DFT results

Q: What does PBEsol give for the band of the bend of OH bonded to Si (mixed with the Si-O stretch of OH bonded to Si; motion of the slab's own bonds; the 4th highest in wavenumber of 4 such; one mode per cell) at the reacting site before the step O-H* + Hf(NEtMe)4 → O-Hf(NEtMe)3* + HNEtMe on amorphous SiO2 with a surface OH density of 4.1 nm⁻² (1.5 nm² cell) (remark: not checked against measurements; one small patch, and a learned potential made the glass; less sure, as it couples to atoms that were held)?
A: The infrared intensity (per cell, field normal to the surface) is 14 km/mol.

Q: What does rev-vdW-DF2 give for the band of the torsion of CH3 bonded to C (mixed with the skeletal bend at Hf bonded to three N and O; skeletal bend at N bonded to two C and Hf; one mode per cell) at the reacting site after the step O-H* + Hf(NEtMe)4 → O-Hf(NEtMe)3* + HNEtMe on 2×1-reconstructed (100) face of silicon with each row consisting of identically oriented OH–Si–Si–H dimers (1.2 nm² cell) (remark: not checked against measurements; the product may have lower forms)?
A: The infrared intensity (per cell, field normal to the surface) is 1.1 km/mol.